Ge5Sb3 (Pm-3m)
functional: MACE-MPA-0 (machine-learned potential)
formation energy: 0.18 eV/atom